Crystal & System & Theory & Result \\
\hline
gaseous Cu(OAc) & name: (acetato)copper & ωB97M-V//ωB97X-D3(BJ) & contribution of copper 4s atomic orbitals to the molecular orbital holding the excess electron in the rearranged anion 76 %; contribution of oxygen 2p atomic orbitals to the molecular orbital holding the excess electron in the rearranged anion 6 %; excess-electron orbital weight outside the occupied shells of the isolated atoms (rearranged anion) 12 %; RMS radius of the excess-electron orbital in the rearranged anion 2.1 Å \\
gaseous Cu(allyl) & name: (allyl)copper & ωB97M-V//ωB97X-D3(BJ) & contribution of copper 4s atomic orbitals to the molecular orbital holding the excess electron in the rearranged anion 60 %; contribution of carbon 2p atomic orbitals to the molecular orbital holding the excess electron in the rearranged anion 16 %; contribution of copper 3d atomic orbitals to the molecular orbital holding the excess electron in the rearranged anion 4 %; excess-electron orbital weight outside the occupied shells of the isolated atoms (rearranged anion) 16 %; RMS radius of the excess-electron orbital in the rearranged anion 2.7 Å \\